{"compound": "Hf3Zr2C2N3 (110) surface", "space_group": "I4mm, No. 107", "system": "6.8 Å film", "method": "r2SCAN", "average nearest-neighbor distance ⟨d_NN⟩ [Å]": 2.233, "slab thickness d between the centres of the outermost atoms [Å]": 4.701, "minimum nearest-neighbour distance [Å]": 2.147}
{"compound": "Y2Ni3 (110) surface", "space_group": "Cmce, No. 64", "system": "6.6 Å film", "method": "r2SCAN", "average nearest-neighbor distance ⟨d_NN⟩ [Å]": 2.469, "slab thickness d between the centres of the outermost atoms [Å]": 5.886, "minimum nearest-neighbour distance [Å]": 2.301}
{"compound": "Y3PSb2 (110) surface", "space_group": "I4/mmm, No. 139", "system": "11.9 Å film", "method": "r2SCAN", "average nearest-neighbor distance ⟨d_NN⟩ [Å]": 2.890, "slab thickness d between the centres of the outermost atoms [Å]": 9.539, "minimum nearest-neighbour distance [Å]": 2.773}
{"compound": "manganese tetraboride (010) surface", "space_group": "Pnnm, No. 58", "system": "8.0 Å film", "method": "PBEsol", "average nearest-neighbor distance ⟨d_NN⟩ [Å]": 1.746, "slab thickness d between the centres of the outermost atoms [Å]": 7.332, "minimum nearest-neighbour distance [Å]": 1.620}
{"compound": "CaPdIn2", "space_group": "Cmcm", "system": "(001) surface, 11.6 Å film", "method": "r2SCAN", "average nearest-neighbor distance ⟨d_NN⟩ [Å]": 2.804, "slab thickness d between the centres of the outermost atoms [Å]": 10.75, "minimum nearest-neighbour distance [Å]": 2.730}
{"compound": "BaAu2SnS4", "space_group": "I222", "system": "(010) surface, 7.7 Å film", "method": "HSE06", "average nearest-neighbor distance ⟨d_NN⟩ [Å]": 2.440, "slab thickness d between the centres of the outermost atoms [Å]": 6.860, "minimum nearest-neighbour distance [Å]": 2.315}
{"compound": "Ba2AgCu (11-20) surface", "space_group": "R3m, No. 160", "system": "6.9 Å film", "method": "r2SCAN", "average nearest-neighbor distance ⟨d_NN⟩ [Å]": 2.947, "slab thickness d between the centres of the outermost atoms [Å]": 4.540, "minimum nearest-neighbour distance [Å]": 2.571}
{"compound": "Y4RuPt3", "space_group": "P4/mmm", "system": "(110) surface, 4.8 Å film", "method": "r2SCAN", "average nearest-neighbor distance ⟨d_NN⟩ [Å]": 2.719, "slab thickness d between the centres of the outermost atoms [Å]": 2.757, "minimum nearest-neighbour distance [Å]": 2.578}
{"compound": "Bi5SbS2Te7", "space_group": "Cm, No. 8", "system": "sheet, 1 layer", "method": "r2SCAN+D3(BJ)", "average nearest-neighbor distance ⟨d_NN⟩ [Å]": 2.939, "thickness between the outermost atoms [Å]": 7.712, "unit-cell edge length a [Å]": 4.270, "length of lattice vector b [Å]": 22.16}
{"compound": "BiMnSe3 (010) surface", "space_group": "P2_1/m, No. 11", "system": "12.7 Å film", "method": "PBEsol", "average nearest-neighbor distance ⟨d_NN⟩ [Å]": 2.519, "slab thickness d between the centres of the outermost atoms [Å]": 11.82, "minimum nearest-neighbour distance [Å]": 2.308}
{"compound": "TiAg2Al", "system": "(110) film, about 8 Å thick, with W for the outermost Ti", "method": "PBEsol", "average nearest-neighbor distance ⟨d_NN⟩ [Å]": 2.656, "thickness between the outermost atoms [Å]": 6.684, "first-neighbor distance from a substitutional site to the film's host atoms [Å]": 2.662}
{"compound": "MgRh2Si", "space_group": "Cmcm", "system": "(001) surface, 10.5 Å film", "method": "r2SCAN", "average nearest-neighbor distance ⟨d_NN⟩ [Å]": 2.426, "slab thickness d between the centres of the outermost atoms [Å]": 9.754, "minimum nearest-neighbour distance [Å]": 2.277}